SrCaCu₂Si₂ (space group #99) (at the lattice parameters of SrCaIr₂Si₂) was studied in PBEsol, where its phonon-limited resistivity at 300 K equals 33.3 μΩ cm.
Within r2SCAN, BaIrZnIn (space group #160) is found to have a phonon-limited resistivity at 300 K of 54.9 μΩ cm.
Within r2SCAN, CaNi₄GeP₂ (space group #123) is found to have a phonon-limited resistivity at 300 K of 21.1 μΩ cm.
Zr₄InSiN₂ (space group #187) was studied in PBEsol, where its phonon-limited resistivity at 300 K equals 32.8 μΩ cm.
Within r2SCAN, TiMoCN (space group #157) (at the lattice parameters of HfMoCN) (remark: doubtful) is found to have a phonon-limited resistivity at 300 K of 176.0 μΩ cm.
Within PBEsol, Ti₂CuAl₃ (space group #65) is found to have a phonon-limited resistivity at 300 K of 19.7 μΩ cm.
Pt₂PdGa (space group #123) was studied in r2SCAN, where its phonon-limited resistivity at 300 K equals 5.1 μΩ cm.
TiNb5Al2C4 (space group P3m1) was studied in PBEsol, where its phonon-limited resistivity at 300 K equals 40.8 μΩ cm.
ScZrP₂ (space group #141) was studied in PBEsol, where its phonon-limited resistivity at 300 K equals 20.3 μΩ cm.
Within PBEsol, Nb2CoAl8 (space group P4/mmm) is found to have a phonon-limited resistivity at 300 K of 37.9 μΩ cm.
Within PBEsol, ZrPdAg2 (space group I4/mmm) is found to have a phonon-limited resistivity at 300 K of 47.5 μΩ cm.
HfAgZn (space group P4/nmm) was studied in PBEsol, where its phonon-limited resistivity at 300 K equals 23.8 μΩ cm.
Within PBEsol, TiNbZn (space group #44) is found to have a phonon-limited resistivity at 300 K of 26.6 μΩ cm.
Mo₆PtGa (space group #200) was studied in r2SCAN, where its phonon-limited resistivity at 300 K equals 50.6 μΩ cm.
BaSr₄ (space group #166) was studied in PBEsol (remark: doubtful), where its phonon-limited resistivity at 300 K equals 47.5 μΩ cm.
Sc2SnN (space group R-3m) was studied in r2SCAN, where its phonon-limited resistivity at 300 K equals 17.5 μΩ cm.
Zr₂TaIr (space group #131) was studied in r2SCAN, where its phonon-limited resistivity at 300 K equals 78.3 μΩ cm.
Within r2SCAN, Ta₂W₂Ru (space group #139) is found to have a phonon-limited resistivity at 300 K of 30.8 μΩ cm.
Within PBEsol, TaW₂MoP₄ (space group #38) is found to have a phonon-limited resistivity at 300 K of 20.5 μΩ cm.
Sr₂InSi (space group #38) was studied in PBEsol (remark: doubtful), where its phonon-limited resistivity at 300 K equals 64.3 μΩ cm.
Within PBEsol, Sc2AsO (space group R-3m) is found to have a phonon-limited resistivity at 300 K of 65.7 μΩ cm.
MgCd₅ (space group #189) was studied in PBEsol, where its phonon-limited resistivity at 300 K equals 11.0 μΩ cm.
PtLiZn (space group I4mm) (on the lattice of PtAuZn) was studied in r2SCAN, where its phonon-limited resistivity at 300 K equals 11.5 μΩ cm.
Zr₃HfCN₃ (space group #99) was studied in r2SCAN, where its phonon-limited resistivity at 300 K equals 18.5 μΩ cm.
Within PBEsol, IrLiIn₂ (space group #225) is found to have a phonon-limited resistivity at 300 K of 9.0 μΩ cm.
Zr₃In (space group #223) was studied in r2SCAN, where its phonon-limited resistivity at 300 K equals 59.1 μΩ cm.
Ni₃Ga₂Zn (space group #164) was studied in PBEsol, where its phonon-limited resistivity at 300 K equals 9.8 μΩ cm.
Within PBEsol, Mg2TiSn (space group P4/mmm) is found to have a phonon-limited resistivity at 300 K of 18.0 μΩ cm.
WIr₂Ga (space group #123) (at the lattice parameters of TaIr₂Ga) was studied in PBEsol, where its phonon-limited resistivity at 300 K equals 9.6 μΩ cm.
Ti3Nb3Pt2 (space group Pmm2) was studied in r2SCAN, where its phonon-limited resistivity at 300 K equals 26.0 μΩ cm.
Nb₄MoAl (space group #123) was studied in r2SCAN, where its phonon-limited resistivity at 300 K equals 22.8 μΩ cm.
HfTiNbCu (space group P4mm) was studied in PBEsol, where its phonon-limited resistivity at 300 K equals 37.5 μΩ cm.